{"formula": "orthorhombic ReSiY", "sg": "Pnma, orthorhombic", "xc": "DFT (r2SCAN)", "bulk modulus [GPa]": 130}